Simulation summary

HSE06 ΔSCF on r2SCAN+rVV10 geometries gives a surface Al atom (bonded to 3 O, and to O of the adsorbate; 0.3 Å above the adsorbate-free surface's top heavy atom) beside reacted hexafluoroacetylacetone (enol) (split into C5HF6O2 (on Al) and H (on O)) on bare, unpassivated (0001) surface of the α polymorph of Al2O3 (coverage 0.73 per nm²) (remark: its lab check passed, but had no case like this; its calibration, in a metal, may not carry over; other products may be lower) an EB(Al 2p3/2) (adsorbate-free surface E_vac = 0, calibrated to one experimental line) of 78.88 eV.